Computed values

- NbW2RuC4 [Cmm2]: r2SCAN+SOC formation energy from the elements -0.12 eV atom⁻¹
- NbW3RuC5 [P3m1]: DFT (r2SCAN) formation energy from the elements -0.08 eV atom⁻¹
- thallium bismuth selenide Tl3BiSe4 [I4/mmm, no. 139]: r2SCAN+SOC formation energy from the elements -0.31 eV atom⁻¹
- InSc2Zr [P4/mmm]: DFT (r2SCAN) formation energy from the elements -0.31 eV atom⁻¹
- TaNi2In [Fm-3m]: PET-OMat-S (machine-learned potential) formation energy from the elements -0.18 eV atom⁻¹
- Ba4 O1 Se3 [R-3m, no. 166]: DFT (LDA) formation energy from the elements -2.21 eV atom⁻¹
- intermetallic Sn3Pb5 [P-43m, no. 215]: revTPSS formation energy from the elements 0.29 eV atom⁻¹
- tungsten tantalum carbide WTaC2 [Pmm2, no. 25]: DFT (r2SCAN) formation energy from the elements -0.24 eV atom⁻¹
- yttrium silver sulfide YAgS2 [P2/m, no. 10]: SevenNet-l3i5 (machine-learned potential) formation energy from the elements -1.34 eV atom⁻¹
- Bi4 S1 Se3 Te2 [R3m, no. 160]: r2SCAN+D3(BJ) formation energy from the elements -0.37 eV atom⁻¹
- InAlSe3 [R3c]: DFT (r2SCAN) formation energy from the elements -0.76 eV atom⁻¹
- intermetallic Ba3SrPd4Ag2 [C2, no. 5]: AM05 formation energy from the elements -0.47 eV atom⁻¹
- Ge6SiC [P3m1]: r2SCAN+rVV10 formation energy from the elements 0.33 eV atom⁻¹
- Al1 As2 Ga2 In1 N2 [Cm, no. 8]: hybrid DFT (HSE06) formation energy from the elements -0.31 eV atom⁻¹
- strontium gold tin silicide SrAuSn2Si [I4mm, no. 107]: PET-OMat-S (machine-learned potential) formation energy from the elements -0.41 eV atom⁻¹
- intermetallic ScNbFe4 [F-43m, no. 216]: DFT (r2SCAN) formation energy from the elements -0.11 eV atom⁻¹
- Ge4 S1 Se1 Te2 [R-3m, no. 166]: PET-MAD-S 1.6 (machine-learned potential) formation energy from the elements -0.06 eV atom⁻¹
- ordered Cs0.75K0.25H [Pm-3m, no. 221]: DFT (r2SCAN) formation energy from the elements -0.24 eV atom⁻¹
- Ge5S4Te [R-3m]: PET-OMat-S (machine-learned potential) formation energy from the elements -0.16 eV atom⁻¹
- Ge1 Mo1 N4 Na2 [I-4, no. 82]: PET-OMat-S+D3(BJ) (machine-learned potential) formation energy from the elements -0.46 eV atom⁻¹
- intermetallic ZrZnGa2 [P4/mmm, no. 123]: DFT-PBEsol formation energy from the elements -0.54 eV atom⁻¹
- Al1 As1 B3 N3 [R3m, no. 160]: DFT-PBEsol formation energy from the elements -0.52 eV atom⁻¹
- Pt1 S3 Se3 Sn2 [P3m1, no. 156]: hybrid DFT (HSE06) (remark: doubtful: it includes the strain energy of another functional's geometry) formation energy from the elements -0.39 eV atom⁻¹
- BeCd5Te6 [R3]: MACE-MPA-0+D3(BJ) (machine-learned potential) formation energy from the elements -0.32 eV atom⁻¹